| formula | space group | case | functional | result |
|---|---|---|---|---|
| barium iron iridium germanide (Ba2FeIr4Ge3) | P-4m2 | - | v2-sregTM | net magnetization 0.38 μ_B/atom |
| NiCu5Sn2 | Pmm2 | on the lattice of AgCu5Sn2 | HSE06 hybrid DFT | DOS within ~0.2 eV of EF 0.267 states/eV per atom |
| tungsten vanadium silicide (W3VSi8) | Cmmm | - | DFT (PBEsol) | DOS within ~0.4 eV of EF 0.243 states/eV per atom |
| intermetallic Ta2NbW2V4 | C2/m | - | PET-OMAD-S (machine-learned potential) | bulk elastic modulus 191 GPa |